DFT results

B on Si's site with added H near the interface of HfO2/SiO2 on Si0.75Ge0.25(001) strained to Si, 3.1 Å deep in Si0.75Ge0.25, from interface 1 at its top (001) face bordering SiO2 by hybrid DFT (HSE06) (remark: one site in one model; not checked against measurements) → binding energy (positive if bound) relative to interstitial H 6.6 Å into the Si0.75Ge0.25 (Fermi level at the VBM of Si0.75Ge0.25) 0.98 eV, binding energy (positive if bound) relative to interstitial H 6.6 Å into the Si0.75Ge0.25 (Fermi level at mid-gap of Si0.75Ge0.25) 0.98 eV, binding energy (positive if bound) relative to interstitial H 6.6 Å into the Si0.75Ge0.25 (Fermi level at the CBM of Si0.75Ge0.25) 0.15 eV
substitutional Cu at a top-layer Si site of the Si-terminated IrSi(011) surface, shortest axis b, longest axis c by r2SCAN+rVV10 on rescaled rev-vdW-DF2 geometries (remark: the same calculation in rev-vdW-DF2 missed its lab check on pure metals) → substitutional energy of Cu at the Si site (μ_Cu and μ_Si from the pure solids) 2.05 eV, energy of the impurity at this site relative to the same kind of site 4.5 Å deep (negative means more stable here) -0.68 eV
abstraction reaction RuOF4 + SiCl3 → RuOF3 + SiCl3F in the gas phase by ωB97X-D3(BJ) → Ru–F bond distance (reacting bond, first reactant) 1.83 Å, first-reactant Mayer bond order for the Ru–F bond that undergoes reaction 0.83, Ru Hirshfeld charge (first reactant) 1.00 e
amorphous In-Ga-Zn oxide (In:Ga:Zn = 4:1:1), O atom (bonded to 2 In and 1 Ga; 3.50 Å from the defect) at interstitial H (charge +1; as a hydroxyl; nearest metals In at 2.5 Å, In at 2.6 Å, In at 2.8 Å, Ga at 3.1 Å and In at 3.1 Å) by LAK on r2SCAN geometries (remark: such values missed their lab check; a learned potential made the glass) → ¹⁷O QCC (C_Q) 4.40 MHz
reaction [HfF(H2O)7]³⁺ + F⁻ ⇌ [HfF2(H2O)6]²⁺ + H2O in aqueous solution by ωB97M-V/SMD//B3LYP-D4 with no outer waters (remark: this method missed its lab check; the method's mean absolute error on like measurements is 8.1 log units) → log10 of the association constant at 25 °C 27.0, standard Gibbs free energy of reaction at 25 °C -154.4 kJ/mol
isolated neutral Fe–Os atom pair, lowest potential curve found, separated-atom asymptote set to zero by scalar-relativistic CCSD(T) (remark: not checked against measurements) → V(r = 0.3 Å) 10791.6 eV, V(r = 0.35 Å) 7143.0 eV
Σ27 (115)[1-10] symmetric tilt grain boundary in fcc Al by DFT (r2SCAN) → radius of the largest interstitial hole, to the nearest nucleus 2.16 Å
isolated neutral Cl–Mn atom pair, lowest state found, impact parameter b = 0, vs. E_cm by scalar-relativistic LDA (remark: not checked against measurements) → minimum approach distance at an energy of 1000 eV 0.4713 Å, minimum approach distance at an energy of 3000 eV 0.3144 Å
non-crystalline InGaZnO4 formed by cooling at 270 kelvin per picosecond, O atom (bonded to 2 Ga and 1 Zn; to 1 In, 1 Ga and 1 Zn without the defect; 2.47 Å from the defect) at an O vacancy holding one H (charge -1; as H on metal; the missing O was bonded to 1 In, 1 Ga and 1 Zn; nearest metals Zn at 1.6 Å, In at 2.0 Å, Ga at 2.5 Å, Zn at 3.1 Å and Zn at 3.5 Å) by HSE06 on r2SCAN geometries (remark: such values missed their lab check; a learned potential made the glass; it may ionize in a larger cell; metals trap two of the electrons, and in HSE06 such forms are almost never as stable as charge +1; includes a lasting rearrangement of the glass) → ¹⁷O QCC (C_Q) 5.34 MHz
a-HfO2 (6.7 OH/nm²), reaction O-H* + SiMe(NMe2)3 → O-SiMe(NMe2)2* + HNMe2 (SiMe(NMe2)3 = tris(dimethylamino)(methyl)silane), simulation cell cross-section 1.19 nm² by r2SCAN+rVV10 (remark: this method missed its lab check on barriers; one patch of a glass that a learned potential made) → activation barrier relative to the adsorbed state 1.09 eV, apparent activation energy relative to the separated reactants -0.16 eV
gaseous TiCl3(O2CH)⁻, doublet, anion of: trichloro(formato)titanium by ωB97X-D3(BJ) → θ_min(Cl–Ti–O) 90 °, largest Cl–Ti–O bond angle 151 °, ∠O–Ti–O 60 °
pristine Rh(111), C atom (in C2H6Al; bonded to 3 H and Al, and to Rh of the surface) of reacted AlHMe2 (split into C2H6Al (on Rh) and H (on Rh)), surface coverage 1.01 nm⁻² by r2SCAN on r2SCAN+rVV10 geometries (remark: other products may be lower) → initial-state Bader charge of C (no core hole) -0.34 e, Bader charge of C with the core hole (hole charge included) -1.21 e, adsorbate's uptake of Bader electrons in response to core ionisation (overstates the charge transfer) 0.68
gaseous AlHI, name: hydridoiodoaluminium by ωB97X-D3(BJ) → r(Al-H) 1.597 Å, r(Al-I) 2.468 Å, H–Al–I angle 116 °
hydroxylated monoclinic ZrO2(-111), with 4.5 bridging OH per nm², tricarbonyl(trimethylenemethane)ruthenium adsorbed on a full inhibitor layer of trimethoxy(propyl)silane (bound by Si(nPr)(OMe)3 + H* → SiC5H13O2* + CH4O; 2.3 per nm²), less one molecule per cell,, 1.33 nm² cell, gas at 10 Pa by transition-state theory on optB88-vdW//r2SCAN+rVV10 (remark: not checked against measurements; with estimated vibrations) → log10 of the equilibrium site occupancy (fraction of sites) by the intact molecule at 250 °C, neglecting reactions -1.3
fully H-covered Si(111) surface (one terminal H per first-layer Si), band of the Si-H stretch of SiH bonded to three Si (4 modes per cell) at the reacting site before the step Si-H* + MoO2Cl2 → Si-MoO2Cl* + HCl, supercell cross-section 1.2 nm² by r2SCAN+rVV10 → mean length of the bonds involved in the stretch 1.495 Å, k_∥ (Cartesian, interatomic, along the bond) 15.9 eV/Å²
vapor-phase conversion of AlH(CH3)2 and Zn(C2H5)2 into AlH(C2H5)(CH3) and Zn(C2H5)(CH3) by exchange of ligands by ωB97M-V//ωB97X-D3(BJ) (remark: not checked against measurements) → H(products) − H(reactants) at 298 K -3.3 kJ/mol, reaction free energy ΔG at 100 °C and 1 bar -6.9 kJ/mol, reaction free energy ΔG at 200 °C and 1 bar -8.0 kJ/mol, reaction free energy ΔG at 300 °C and 1 bar -9.1 kJ/mol, reaction free energy ΔG at 400 °C and 1 bar -10.2 kJ/mol